Q: What does DFT (r2SCAN) give for GdPS (Pnma)?
A: The P–P nearest-neighbor distance is 2.23 Å and the dNN(Gd–S) is 2.77 Å.